{"compound": "TiNbSi4 (titanium niobium silicide)", "space_group": "F222, #22", "method": "BEEF-vdW", "near-Fermi-level density of states (DOS, window half-width ≈ 0.2 eV) [states/eV per atom]": 0.269}